Calculated properties

## amorphous oxide of In and Zn in the atomic ratio 1:2, O atom (bonded to 1 In and 3 Zn; 2.64 Å from the defect) (the higher in coupling of 2 such) at an O vacancy holding one H (charge -1; as H on metal; the missing O was bonded to 2 In and 2 Zn; nearest metals Zn at 1.9 Å, Zn at 2.0 Å, In at 2.2 Å, In at 2.4 Å and Zn at 3.3 Å)
HSE06 on r²SCAN geometries results
remark: such values missed their lab check; a learned potential made the glass; it may ionize in a larger cell; metals trap two of the electrons, and in HSE06 such forms are almost never as stable as charge +1
¹⁷O NMR quadrupolar coupling parameter C_Q: 2.70 MHz

## reduced-density amorphous InGaZnO4 (ρ = 5.24 g cm⁻³), O atom (bonded to 2 Ga and 1 Zn; 3.40 Å from the defect) at interstitial H (charge -1; as a hydroxyl; nearest metals Ga at 2.4 Å, Zn at 2.5 Å, Ga at 3.1 Å, Ga at 3.6 Å and Zn at 3.6 Å)
HSE06 on r²SCAN geometries results
remark: such values missed their lab check; a learned potential made the glass; it may ionize in a larger cell; metals trap two of the electrons, and in HSE06 such forms are almost never as stable as charge +1; includes a lasting rearrangement of the glass
¹⁷O NMR quadrupolar coupling parameter C_Q: 5.43 MHz